Calculated properties

[DFT-HSE06] 4H-SiC, Al(Si), h configuration on the Si sublattice, M(q = 0) = 1 μ_B, M(q = -1) = 0 μ_B (remark: from an extrapolated curve; such barriers missed their lab check, and real ones can be far lower): activation barrier for capture of a hole at charge -1, Marcus model = 0.00 eV
[HISS] diamond cubic Si, Ge(Si)-Pt(Si) associate, spin-polarized, total moment 0 μB at charge state 0 and 1 μB at charge state -1 (remark: the spin is unsure; the pair isn't bound at some charges; other motions may carry the capture; the carrier changes its orbital on the way; such barriers missed their lab check, and real ones can be far lower): activation barrier for capture of a hole at charge -1, Marcus model = 1.42 eV